| crystal | system | functional | remark | ¹¹⁵In nuclear quadrupole coupling constant (C_Q) [MHz] |
|---|---|---|---|---|
| InGaZnO$_{4}$ in the amorphous phase | In atom (bonded to 4 O and 1 H; to 5 O without the defect; 1.88 Å from the defect) at interstitial H (charge -1; as H on metal; nearest metals Ga at 1.8 Å, In at 1.9 Å, Ga at 2.7 Å, Zn at 3.0 Å and In at 3.1 Å) | LAK on r²SCAN geometries | such values missed their lab check, which had only other elements; a learned potential made the glass; usually not the lowest form at this charge | -204 |